First-principles data

HSE12s predicts that AuSb(110) [Fm3̄m, #225] (8.0 Å thick film) (remark: doubtful: it includes the strain energy of another functional's geometry) has an E_surf of 0.5 J m-2.
r²SCAN gives Mo₄Rh₅Zn(110) [P4/mmm, #123] (5.8 Å thick film) an E_surf of 2.9 J m-2.
r²SCAN gives the (11-20) surface of Co3Cu [R-3m] (4.9 Å film) an average nearest-neighbor distance of 2.373 Å, a film thickness measured between the outermost atomic centers of 3.627 Å and a minimum distance between any two atoms of 2.337 Å.
GGA-PBEsol predicts that Mn₄PdPtNi₆ [C2/m, #12] (remark: doubtful: it relaxed to a cell whose proportions differ from the given one's by over 8%) has a DOS within ~0.4 eV of E_F of 0.995 states/eV per atom, a degree of spin polarisation around E_F of 31.77 %, a maximum local spin moment of 3.300 μB and a ΔE_mix vs. Cmmm Mn₂PtNi₃ and Cmmm Mn₂PdNi₃ of -1.958 meV atom⁻¹.
rVV10 predicts that Hf₃PtS₈ [P2/m, #10] (remark: without LO-TO splitting) has an ω_max(Γ) of 330 1/cm.
GGA-PBEsol predicts that CsHg2TlTeSe3 [P1] has an onset of the high-absorption region (α ≥ 10/μm) of 1.746 eV, a reflectance R at λ = 589 nm of 34.50 %, a n at 589 nm of 3.365, an optical extinction coefficient at a wavelength of 589 nm of 1.223, a n at 193 nm of 1.509 and an optical extinction coefficient at a wavelength of 193 nm of 1.609.
TASK predicts that ThCu₂P₂(112̄0) [P3̄m1, #164] (7.9 Å thick film) has a VBM depth below vacuum of 3.4 eV.
HSE predicts that a (101̄1)-oriented surface of YScO₃ (yttrium scandate) [R3̄, #148] (4.5 Å thick film) has an E_surf of 1.4 J m-2.
r²SCAN gives a neutral S-on-Sn antisite in VSnS₃Te [P3m1, #156] (24-atom simulation cell, with respect to the elemental phases) (remark: doubtful: it includes the strain energy of another functional's geometry) a formation energy of 3.2 eV.
r2SCAN+D3(BJ) predicts that a neutral Te vacancy (site 3 of 5) in a sheet of ordered BiSbS₀.₅Te₂.₅ (supercell size: 20 atoms) (remark: doubtful) has an electron affinity (EA) of 4.4 eV.
DFT-LDA gives a neutral Bi interstitial in Zr6BiSb [Pm-3] (32-atom cell, from the pure elements) (remark: doubtful: it includes the strain energy of another functional's geometry) a formation energy of 1.2 eV.
optB88-vdW gives a Bi-on-Sn substitution in BaHgSnS₄ [Ama2, #40] (1 out of 4) a net μ_spin per cell of 0.993 μB and a maximum local spin moment of 0.185 μB.